{"compound": "a rearranged form of amorphous SiO2 with OH, after adsorbing 2.8 HF per nm²", "system": "1.45 nm² cell", "method": "r2SCAN+rVV10", "remark": "a rebuilt layer, which a real surface needn't reach; one patch of a glass that a learned potential made", "lowest empty level of the top half of the slab, measured from vacuum [eV]": -2.07}